Crystal	Symmetry	System	Functional	Result
NaUCl6	R3	-	r2SCAN+rVV10	barrier to sliding 1.27 meV/Å²; barrier to sliding, at the harder gap if there are two 1.27 meV/Å²
hexagonal Al5C3N	P63/mmc	Ni_i	r2SCAN, against HSE06's band edges	defect's donor level, below the conduction-band bottom 0.89 eV; defect's deepest level, from the nearer band edge 0.89 eV
LaPdSb2	P4/nmm	(102) surface	r2SCAN+rVV10	surface energy 0.93 J/m²
orthorhombic Y2GaTe	Cmcm	-	r2SCAN+rVV10	net magnetic moment 0.04 μB per atom